Computed values

Crystal, Functional, Work of separation [J/m²], Shortest distance across [Å], Contact potential [eV]
film of P4_2/mnm IrO2(110) on I4/mmm In(001), r²SCAN+rVV10, 2.67, 2.18, 2.19